According to r2SCAN+rVV10 on rev-vdW-DF2 geometries, an ordered monolayer of the amine C6H7N (R-NH2 → RNH2*, R = phenyl) on Ni(111) (clean surface) (coverage 3.85 molecules nm⁻², 2 per surface cell) (remark: not checked against measurements; uncertain by about 0.2 μB) has a change in the ferromagnetic slab's spin moment on coating of -0.4 μB per molecule.